Calculated properties

According to r2SCAN meta-GGA, Na3InCr2S6 (space group C2/m) has an electron density-of-states effective mass of 3.4 m_0, an effective density of states at the conduction band edge at 300 K of 1.5e+20 cm^-3, a gap to the next-higher conduction band in the same spin channel of 0.01 eV, an energy offset to the CBM of the other spin channel of 0.12 eV, an effective mass of holes of 1.5 m_0 and a density-of-states mass m$_d$* for holes of 1.5 m_0.

At the r2SCAN meta-GGA level, Y$_3$AgGa$_3$ (space group C2/m) shows an Y 4d electron count per atom (filled states) of 1.9, an occupied Y 4d band centre relative to E$_F$ of -1.82 eV, an Ag 4d electron count per atom (filled states) of 9.7, an occupied Ag 4d band centre relative to E$_F$ of -5.32 eV, a Ga 4s electron count per atom (filled states) of 1.1 and an occupied Ga 4s band centre relative to E$_F$ of -6.37 eV.

At the r2SCAN meta-GGA level, Fe$_4$Rh$_5$Cu (space group P4/mmm) shows a DOS at the Fermi level of 0.38 per eV per atom.

At the r2SCAN meta-GGA level, MnAu$_4$Zn$_5$ (space group P4/mmm) shows a Mn 3d electron count per atom (filled states) of 5.7, an occupied Mn 3d band centre relative to E$_F$ of -3.44 eV, an Au 5d electron count per atom (filled states) of 9.8, an occupied Au 5d band centre relative to E$_F$ of -5.19 eV, a Zn 3d electron count per atom (filled states) of 10 and an occupied Zn 3d band centre relative to E$_F$ of -7.90 eV.